First-principles data

electron-impact dissociative attachment of V(SiH3)Cl3 gas forming V(SiH3)Cl2 and Cl⁻; CCSD(T)//ωB97X-D3(BJ) (remark: not checked against measurements; some of this molecule's thresholds have a large triples correction); thermochemical reaction threshold ΔE(0 K): 0.11 eV
the gas-phase dissociative electron attachment e⁻ + GeH3(NHtBu) → GeH3 + NHtBu⁻; r2SCAN-D4//ωB97X-D3(BJ) (remark: not checked against measurements); thermochemical reaction threshold ΔE(0 K): 2.40 eV
the gas-phase ion-pair formation e⁻ + SiH3(iPr-amd) → SiH2(iPr-amd)⁺ + H⁻ + e⁻, iPr-amd: N,N'-diisopropylacetamidinato; PBE0-D3(BJ)//ωB97X-D3(BJ) (remark: not checked against measurements); thermochemical reaction threshold ΔE(0 K): 7.20 eV
electron-impact cracking of MoF4 gas to MoF3⁺ + F + 2e⁻; r2SCAN-D4//ωB97X-D3(BJ) (remark: not checked against measurements); thermochemical reaction threshold ΔE(0 K): 14.02 eV
ion-pair production in the gas phase (e + WI3 → WI2⁺ + I⁻ + e); ωB97M-V//ωB97X-D3(BJ) (remark: not checked against measurements); thermochemical reaction threshold ΔE(0 K): 7.86 eV
dissociative attachment process e + CF3CN → F + CF2CN⁻ in the gas phase, parent molecule: trifluoroacetonitrile; B2GP-PLYP-D3(BJ)//ωB97X-D3(BJ) (remark: not checked against measurements); thermochemical reaction threshold ΔE(0 K): 3.03 eV
gas-phase dissociative ionization e⁻ + MoO2Cl(NMe2) → MoOCl(NMe2)⁺ + O + 2 e⁻; PBE0-D3(BJ)//ωB97X-D3(BJ) (remark: not checked against measurements); thermochemical reaction threshold ΔE(0 K): 13.73 eV
electron-impact cracking of SiFBr gas to SiF⁺ + Br + 2e⁻; r2SCAN-D4//ωB97X-D3(BJ) (remark: not checked against measurements); thermochemical reaction threshold ΔE(0 K): 11.54 eV
gas-phase dissociative ionization e⁻ + AlMe2(OMe) → AlMe(OMe) + CH3⁺ + 2 e⁻; B2GP-PLYP-D3(BJ)//ωB97X-D3(BJ) (remark: not checked against measurements); thermochemical reaction threshold ΔE(0 K): 13.21 eV
electron-impact dissociative attachment of SbCl2I gas forming SbClI and Cl⁻; ωB97M-V//ωB97X-D3(BJ) (remark: not checked against measurements); thermochemical reaction threshold ΔE(0 K): -0.33 eV
gas-phase dissociative ionization e⁻ + Ta(NtBu) → Ta + NtBu⁺ (rearranged) + 2 e⁻; CCSD(T)//ωB97X-D3(BJ) (remark: not checked against measurements; an atom's spin-orbit lowering may be too small); thermochemical reaction threshold ΔE(0 K): 12.06 eV
PHBr + H⁺ + 2e⁻ channel in the electron ionization of gas-phase PH2Br; PBE0-D3(BJ)//ωB97X-D3(BJ) (remark: not checked against measurements); thermochemical reaction threshold ΔE(0 K): 16.76 eV
gas-phase dissociative ionization e⁻ + Ta(NEtMe)3 → Ta(NEtMe)2 + NEtMe⁺ (rearranged) + 2 e⁻; B2GP-PLYP-D3(BJ)//ωB97X-D3(BJ) (remark: not checked against measurements); thermochemical reaction threshold ΔE(0 K): 8.95 eV
ion-pair production in the gas phase (e + CH4 → CH3⁺ + H⁻ + e); PBE0-D3(BJ)//ωB97X-D3(BJ) (remark: not checked against measurements); thermochemical reaction threshold ΔE(0 K): 13.73 eV
the gas-phase dissociative electron attachment e⁻ + BCl3(AsH3) → BCl2(AsH3) + Cl⁻; CCSD(T)//ωB97X-D3(BJ) (remark: not checked against measurements); thermochemical reaction threshold ΔE(0 K): 1.09 eV
the gas-phase dissociative ionization e⁻ + CuBr → Cu + Br⁺ + 2 e⁻; B2GP-PLYP-D3(BJ)//ωB97X-D3(BJ) (remark: not checked against measurements; includes a large, rough spin-orbit shift); thermochemical reaction threshold ΔE(0 K): 14.88 eV
gas-phase ion-pair formation e⁻ + SnMe3(O2CH) → SnMe3⁺ + O2CH⁻ + e⁻; ωB97M-V//ωB97X-D3(BJ) (remark: not checked against measurements); thermochemical reaction threshold ΔE(0 K): 7.13 eV
the gas-phase dissociative ionization e⁻ + AlH2(hmds) → AlH2 + hmds⁺ (rearranged) + 2 e⁻, hmds: bis(trimethylsilyl)amido; PBE0-D3(BJ)//ωB97X-D3(BJ) (remark: not checked against measurements); thermochemical reaction threshold ΔE(0 K): 10.19 eV
the gas-phase dissociative electron attachment e⁻ + RuF3(OH) → RuF3⁻ + OH; PBE0-D3(BJ)//ωB97X-D3(BJ) (remark: not checked against measurements; a ground state's spin is unsure); thermochemical reaction threshold ΔE(0 K): -0.06 eV
gas-phase ion-pair formation e⁻ + GeH2(tBu) → GeH(tBu)⁺ + H⁻ + e⁻; ωB97M-V//ωB97X-D3(BJ) (remark: not checked against measurements); thermochemical reaction threshold ΔE(0 K): 9.35 eV
appearance of Ge⁺ from gas-phase GeS under electron impact (co-products: S + 2 e⁻); B2GP-PLYP-D3(BJ)//ωB97X-D3(BJ) (remark: not checked against measurements); thermochemical reaction threshold ΔE(0 K): 13.33 eV
gas-phase dissociative ionization e⁻ + AlMe2(OAc) → AlMe(OAc) + CH3⁺ + 2 e⁻; CCSD(T)//ωB97X-D3(BJ) (remark: not checked against measurements); thermochemical reaction threshold ΔE(0 K): 13.51 eV
gas-phase ion-pair formation e⁻ + SnMe3(SMe) → SnMe3⁺ + SMe⁻ + e⁻; B2GP-PLYP-D3(BJ)//ωB97X-D3(BJ) (remark: not checked against measurements); thermochemical reaction threshold ΔE(0 K): 7.66 eV
gas-phase dissociative electron attachment e⁻ + CuEt → Cu⁻ + C2H5; ωB97M-V//ωB97X-D3(BJ) (remark: not checked against measurements); thermochemical reaction threshold ΔE(0 K): 1.10 eV
the gas-phase ion-pair formation e⁻ + Ta(NtBu)(NEt2)3 → Ta(NtBu)(NEt2)2⁻ + NEt2⁺ (rearranged) + e⁻; ωB97M-V//ωB97X-D3(BJ) (remark: not checked against measurements); thermochemical reaction threshold ΔE(0 K): 8.58 eV
the gas-phase ion-pair formation e⁻ + B2Cl4 → BCl2BCl⁺ + Cl⁻ + e⁻, parent molecule: diboron tetrachloride; B2GP-PLYP-D3(BJ)//ωB97X-D3(BJ) (remark: not checked against measurements); thermochemical reaction threshold ΔE(0 K): 8.71 eV
gas-phase dissociative ionization e⁻ + Ge(O)Me2 → GeMe2 + O⁺ + 2 e⁻; r2SCAN-D4//ωB97X-D3(BJ) (remark: not checked against measurements; a structure keeps a stray imaginary mode); thermochemical reaction threshold ΔE(0 K): 18.62 eV
the gas-phase ion-pair formation e⁻ + CuCl(N2) → Cu(N2)⁺ + Cl⁻ + e⁻; B2GP-PLYP-D3(BJ)//ωB97X-D3(BJ) (remark: not checked against measurements); thermochemical reaction threshold ΔE(0 K): 8.06 eV
gas-phase ion-pair formation e⁻ + SiCl(NHMe) → Si(NHMe)⁺ + Cl⁻ + e⁻; B2GP-PLYP-D3(BJ)//ωB97X-D3(BJ) (remark: not checked against measurements); thermochemical reaction threshold ΔE(0 K): 7.53 eV
gas-phase dissociative electron attachment e⁻ + Ir(dmae)2 → Ir(dmae)⁻ + dmae, dmae: 2-dimethylaminoethoxo; PBE0-D3(BJ)//ωB97X-D3(BJ) (remark: not checked against measurements; a ground state's spin is unsure); thermochemical reaction threshold ΔE(0 K): 4.98 eV
the gas-phase dissociative electron attachment e⁻ + Zr(MeCp)2Me → Zr(MeCp)2⁻ + CH3; PBE0-D3(BJ)//ωB97X-D3(BJ) (remark: not checked against measurements); thermochemical reaction threshold ΔE(0 K): 2.44 eV
ion-pair production in the gas phase (e + TaFCl4 → TaCl4⁺ + F⁻ + e); PBE0-D3(BJ)//ωB97X-D3(BJ) (remark: not checked against measurements); thermochemical reaction threshold ΔE(0 K): 9.15 eV